Computed values

According to ωB97M-V//ωB97X-D3(BJ), Cl⁺ fragment ion production via e⁻ + SnCl$_2$(CO) → SnCl(CO) + Cl⁺ + 2e⁻ in the gas phase (remark: not checked against measurements) has a thermochemical threshold energy at 0 K of 16.92 eV.
At the PBE0-D3(BJ)//ωB97X-D3(BJ) level, the gas-phase dissociative electron attachment e⁻ + SiCl2(OiPr) → SiCl2 + OiPr⁻ (remark: not checked against measurements) shows a thermochemical threshold energy at 0 K of 1.49 eV.